[GGA-PBEsol] MoSi2-type AlAu2 (I4/mmm), (001) surface, 13.1 Å film: theoretical band-gap energy = 0.00 eV [experiment: bulk AlAu2 (phase not stated): band gap 0 eV (metallic, no gap)]
[r2SCAN+rVV10] Mn3Ir(10-10) surface (P63/mmc), 13.4 Å thick (remark: doubtful): workfunction = 4.98 eV
[r²SCAN] Ge2SeTe (P3m1), neutral Ge vacancy (site 6 of 6), 36-atom cell: theoretical largest spacing between adjacent energy levels near the Fermi level = 0.629 eV, theoretical energy gap between occupied and unoccupied states = 0.000 eV
[GFN1-xTB (tight binding)] NbMo3Se8 (Pmm2), neutral vacant selenium site (VSe) (site 3 of 4), supercell size: 24 atoms (remark: doubtful: it relaxed to a cell whose proportions differ from the given one's by over 8%): DOS near E_F (about ±0.4 eV) = 0.467 states/eV per atom
[rev-vdW-DF2] Pt3Te2 (I4/mmm), sheet, 4 layers (remark: doubtful): DOS near E_F (about ±0.2 eV) = 0.431 states/eV per atom
[PET-MAD-S 1.6 (machine-learned potential)] CsKSnCl6 (F-43m): atomic volume = 29.9 Å³/atom
[GGA-PBE] TiHfCN(11-20) surface (R3m), 9.5 Å thick: surface energy γ = 3.07 J/m2
[GGA-PBEsol] In2Sb2TeSe5, 2D sheet: E_mix (reference: InSbTe3 and InSbSe3 sheets of the same type) = 19.05 meV/atom